Calculated properties

Within DFT (PBE), Ti2WHfO8 (space group P-4m2, No. 115) ((110) biaxial strain, ε = +1%) is found to have a theoretical electronic band gap of 0.00 eV.
Within HSE06 hybrid DFT, GaInAs2 (space group P3m1, No. 156) is found to have a theoretical electronic band gap of 0.41 eV. In experiments on Ga0.5In0.5As (alloy, F-43m), the band gap is 0.81 eV.
tetragonal perovskite TiBaO3 was studied in HSE06 hybrid DFT, where its theoretical electronic band gap equals 3.23 eV. Measurements on it find a band gap of 3.3 eV (tetragonal).
Ca2SbCl (space group P3m1) was studied in GW (G0W0 from PBEsol), where its theoretical electronic band gap equals 2.01 eV.
Within r2SCAN meta-GGA, a freestanding sheet of Sn3GeSSe2Te is found to have a theoretical electronic band gap of 1.45 eV.
Within DFT (PBEsol), ZnCd2Te3 (space group Imm2, No. 44) (uniaxially strained by +1.5% along [001]) is found to have a theoretical electronic band gap of 0.73 eV.
GaScN2 (space group P-4m2, No. 115) was studied in GW (G0W0 from PBEsol), where its theoretical electronic band gap equals 2.97 eV.
cubic perovskite SnSrO3 (external pressure of 2.5 GPa) was studied in HSE06@PBE, where its theoretical electronic band gap equals 3.33 eV. Experimentally, SnSrO3 (Pnma) at ambient pressure has a band gap of 4.0 eV (approximate value).